DFT results

With r2SCAN+rVV10, we obtain for Sc2PS (Pmmn) a N(E) within ~0.4 eV of E_F of 0.357 states/eV per atom.